Simulation summary

Q: What does a collision-limit estimate on ωB97M-V//PBE0-D3(BJ) give for the gas-phase reaction AlMeCl2(NH3) → AlMeCl2 + NH3 (remark: not checked against measurements)?
A: The upper bound on log10(k∞/s⁻¹) at 200 °C is 3.2, the upper bound on log10(k∞/s⁻¹) at 300 °C is 5.7 and the upper bound on log10(k∞/s⁻¹) at 400 °C is 7.4.

Task: estimate the PBEsol result for the band of the rock of CH2 bonded to C and Si (mixed with the antisymmetric Si-O stretch of O bonded to C and Si; one mode per cell) at the reacting site after the step O-H* + Si(nPr)(OMe)3 → O-Si(nPr)(OMe)2* + MeOH on α-cristobalite SiO2(101) surface with 4.9 single silanol groups per nm² (supercell cross-section 1.6 nm²) (remark: such values missed their lab check in r2SCAN+rVV10; the product may have lower forms; less sure, as it couples to atoms that were held).
Answer: harm. freq. 685 1/cm

Q: What does r²SCAN+rVV10 give for the etch step (*N)2SiF2 + CHF3(g) → (*N)SiF3 + *N(CHF2) (CHF3 breaking the Si-N back bond; once the site has reacted with 1 HF; the site also has a dative bond to *NH2) on β-Si3N4(0001) surface with 6.0 F atoms and 6.0 NH groups per nm² (supercell cross-section 1.50 nm²) (remark: charges from the smooth valence density)?
A: The Bader charge of the reacting Si atom at the transition state is 3.22 e, the Bader charge of the reacting N atom at the transition state is -2.10 e, the Bader charge of the reacting C atom at the transition state is 1.57 e and the Bader charge of the reacting F atom at the transition state is -0.82 e.

Task: estimate the harmonic transition-state theory on r²SCAN+rVV10//rev-vdW-DF2 result for the reaction CH3* → CH2* + H* on Al-terminated D023-ZrAl3(110) (remark: the same calculation in rev-vdW-DF2 missed its lab check on barriers).
Answer: decadic logarithm of the forward rate coefficient in s⁻¹ at 200 °C -0.2, decadic logarithm of the forward rate coefficient in s⁻¹ at 300 °C 1.9, decadic logarithm of the forward rate coefficient in s⁻¹ at 400 °C 3.4 and lg(k_rev/s⁻¹) at 300 °C, site-normalised, unit coverages 0.3

Q: What does PBEsol give for Cu diffusion along the Σ7 (0001) twist grain boundary in hcp Ru (remark: the same calculation in r2SCAN missed its lab check)?
A: The E(substitutional Cu) − E(most stable Cu state there) is 0.00 eV and the energy of the Cu–vacancy pair on the Ru lattice sites above the Cu ground-state configuration there is 2.01 eV.

Task: estimate the r²SCAN+rVV10 result for (Sc, Li)-codoped rock-salt MgO (1 Sc and 1 Li replacing Mg, 16 formula units) (space group I4/mmm, lowest-energy configuration sampled, fully relaxed at zero pressure) (remark: not checked against measurements).
Answer: largest deviation of O from its ideal lattice site 0.05 Å

Task: estimate the r²SCAN+rVV10 result for the reaction Ge-Se + H2S → Ge-SH + H-Se of one molecule with one Ge-Se bond in a-GeSe2 (product of attack on a representative 2.36 Å Ge–Se bond, attacked Ge initially coordinated by 4 Se, leaving Se by 2 Ge at 102° to that bond) (remark: a learned potential made the glass).
Answer: internuclear distance r between the attacked germanium and the leaving selenium 3.07 Å, r(Ge_attacked–S_molecule) 2.23 Å, internuclear distance r from the transferred H to the S of the attacking molecule 4.58 Å and d(Se_leaving–H_transferred) 1.48 Å

Task: estimate the r²SCAN result for an extra Sc atom in organosilicate glass (SiCOH) with two methyl groups to three Si (charge +2, mean over cells' lowest sites) (remark: this method missed its lab check; the glass is a bond-switching model).
Answer: nearest-neighbour distance from Sc 2.21 Å

Q: What does r²SCAN give for an O atom (bonded to 1 In and 2 Ga; 3.39 Å from the defect) (the higher in coupling of 2 such) at interstitial H (charge -1; as a hydroxyl; nearest metals Ga at 2.6 Å, Ga at 2.6 Å, Ga at 2.7 Å, Ga at 2.8 Å and Ga at 3.0 Å) in In-Ga-O in the amorphous phase (In:Ga at. ratio 1:5) (remark: such values missed their lab check; a learned potential made the glass; metals trap two of the electrons, and in HSE06 such forms are almost never as stable as charge +1; includes a lasting rearrangement of the glass)?
A: The nuclear quadrupole coupling constant C_Q of ¹⁷O is 4.40 MHz and the η (EFG) is 0.79.

Q: What does r²SCAN give for Li on Ga's site next to Sn on Ga's site in wurtzite GaN (space group P63mc) (in its lowest form at each charge) (remark: not checked against measurements)?
A: The (0/-1) charge transition level above the VBM is 0.44 eV, the d(ET − EV)/dp, 0/-1 level is -3 meV/GPa and the d[EC − ε(0/-1)]/dP is 39 meV/GPa.

Q: What does optB88-vdW//rev-vdW-DF2 give for the reaction CH3CH(CH3)OH* → CH3CH(CH2)OH* + H* on Ir(111) precovered with 3.1 acac per nm² (1.61 nm² cell, acac: acetylacetonate) (remark: the same calculation in rev-vdW-DF2 missed its lab check on clean surfaces' barriers; the layer has a lower arrangement that the search missed; the layer rearranges into a higher form than its reference, and a lower one may exist; the search may have missed a lower arrangement of the layer; it binds differently on the clean surface; the clean surface's cell may differ in width)?
A: The change in apparent activation energy relative to the clean surface, both measured from the gas phase is 1.05 eV.

Task: estimate the ωB97X-D3(BJ) result for vapor-phase CH3OH addition to CrO2Cl2 producing Cr(OHCH2O)(OH)Cl2.
Answer: S(products) − S(reactants) at 298 K and 1 bar -153.8 J/(mol K) and zero-point energy difference (products minus reactants) 9.0 kJ/mol